First-principles data

According to r2SCAN+rVV10, Rb₃Ce₂ScTe₆ [C2/m] has a magnetic moment of 0.00 μ_B/atom. According to r2SCAN+rVV10, Ba₄PuS₆ [R3̄c] has a magnetic moment of 0.00 μ_B/atom. At the r²SCAN level, Zr₂PdGa₃ [P6₃/mmc] shows a magnetic moment of 0.27 μ_B/atom. At the r2SCAN+rVV10 level, SrFeC [P4/nmm] shows a magnetic moment of 0.00 μ_B/atom. At the r²SCAN level, Co₃Pt [Pm3̄m] shows a magnetic moment of 1.59 μ_B/atom. At the r2SCAN+U+rVV10 level, CeMnI₆ [P3̄1m] shows a magnetic moment of 0.62 μ_B/atom. At the r²SCAN level, TaCr3Pt12 [P4/mmm] shows a magnetic moment of 0.60 μ_B/atom. At the r2SCAN+rVV10 level, BaHgPaCl₆ [P3̄1c] shows a magnetic moment of 0.11 μ_B/atom. According to r²SCAN, CeRhIn [P-62m] has a magnetic moment of 0.31 μ_B/atom. At the r2SCAN+rVV10 level, GaCr₃VTe₈ [R3m] shows a magnetic moment of 0.77 μ_B/atom. At the r2SCAN+rVV10 level, Y₃Se₂ [P3̄m1] shows a magnetic moment of 0.18 μ_B/atom. According to r²SCAN, Ni15RhAl4 [P4/mmm] has a magnetic moment of 0.35 μ_B/atom. According to r²SCAN, rhodium dioxide [Pa3̄] has a magnetic moment of 0.26 μ_B/atom. At the r²SCAN level, ScMg₂Zr [P4/mmm] shows a magnetic moment of 0.06 μ_B/atom. At the r2SCAN+rVV10 level, MnIn2SbSe6 [C2/c] shows a magnetic moment of 0.40 μ_B/atom. According to r²SCAN, Ti₂Fe₂CoRhGa₂ [P4̄m2] has a magnetic moment of 0.00 μ_B/atom. According to r²SCAN, Sr₂Mn₁₂P₇ [P6̄] has a magnetic moment of 0.10 μ_B/atom. At the r2SCAN+U level, CsRbPuO₃ [C2/c] shows a magnetic moment of 0.67 μ_B/atom. According to r²SCAN, Ti₂Pd₂GaAl [P6̄m2] has a magnetic moment of 0.00 μ_B/atom. According to r²SCAN, AgRuF₇ [P2₁/c] has a magnetic moment of 0.00 μ_B/atom. At the r2SCAN+U level, CsRbPuBr₆ [Cc] shows a magnetic moment of 0.44 μ_B/atom. According to r²SCAN, TaCr [P6₃/mmc] has a magnetic moment of 0.01 μ_B/atom. At the r²SCAN level, GdScV₂O₈ [I4̄m2] shows a magnetic moment of 0.58 μ_B/atom. At the r²SCAN level, Ca₂MnIr₄Ge₃ [P4̄m2] shows a magnetic moment of 0.00 μ_B/atom. At the r2SCAN+rVV10 level, KGdSiS₄ [P2₁] shows a magnetic moment of 0.00 μ_B/atom. According to r²SCAN, K₂Na₃OsO₆ [C2/m] has a magnetic moment of 0.00 μ_B/atom. According to r²SCAN, Li₄FeNbPo₂O₁₂ [P1] has a magnetic moment of 0.00 μ_B/atom. At the r²SCAN level, CrNi₅Zn₄ [P4/mmm] shows a magnetic moment of 0.00 μ_B/atom. According to r2SCAN+U+rVV10, NiClF₂ [R3̄m] has a magnetic moment of 0.37 μ_B/atom. At the r2SCAN+U level, Cs₄KLiFe₂F₁₂ [R3̄m] shows a magnetic moment of 0.00 μ_B/atom. At the r²SCAN level, Y₂NpPuO₈ [Pmmm] shows a magnetic moment of 0.42 μ_B/atom. According to r2SCAN+U, Li₂Cr₂Si₄O₁₁ [P1̄] has a magnetic moment of 0.00 μ_B/atom.